## CuNi₂O₃ (copper nickel oxide) (space group No. 40)
r2SCAN+U results
volume per atom: 9.4 Å³/atom

## LaRuF₇ (lanthanum ruthenium fluoride) (space group No. 13)
r2SCAN+rVV10 results
volume per atom: 13.1 Å³/atom

## Ba₂CaSe (barium calcium selenide) (space group No. 129)
r2SCAN meta-GGA results
volume per atom: 45.3 Å³/atom

## Co₃SnSi (cobalt tin silicide) (space group No. 129)
r2SCAN meta-GGA results
volume per atom: 14.3 Å³/atom

## InWO₃ (indium tungsten oxide) (space group No. 14)
r2SCAN meta-GGA results
volume per atom: 15.3 Å³/atom

## V-Rh compound V₄Rh (space group No. 63), without spin polarization
r2SCAN meta-GGA results
volume per atom: 13.2 Å³/atom

## Sr-Cd-Sn compound SrCdSn (space group No. 186)
r2SCAN+rVV10 results
volume per atom: 28.6 Å³/atom

## GeSb₂Se₅ (space group No. 166)
r2SCAN+rVV10 results
volume per atom: 25.1 Å³/atom

## Ga₃P₄ (gallium phosphide) (space group No. 36)
r2SCAN+rVV10 results
volume per atom: 19.7 Å³/atom

## K₃Ti₄(CN₂)₈ (space group No. 164)
r2SCAN meta-GGA results
volume per atom: 13.0 Å³/atom

## Sc-Mg-Ag compound Sc₄Mg₃Ag₃ (space group No. 123)
r2SCAN meta-GGA results
volume per atom: 20.9 Å³/atom

## AgAl₃O₅ (silver aluminum oxide) (space group No. 189)
r2SCAN meta-GGA results
volume per atom: 10.2 Å³/atom